Simulation summary

three-coordinated O vacancy next to the Sn dopant in HfO<sub>2</sub> (Δμ(O) = −1 eV) / VASP (PBEsol, Makov-Payne) / thermal trap depth of the first electron 1.80 eV / optical trap energy of the first electron 3.15 eV / effective correlation energy U -0.512 eV / E<sub>bind</sub> 0.393 eV